We ran PBEsol on Ac3Mg3Ni2Zn [P-62m] and found that its net magnetic moment μ is 0.00 μ_B/atom.

When Hf3GeSi5 [Cmcm] is calculated with r²SCAN, the formation energy per atom is -0.54 eV atom⁻¹.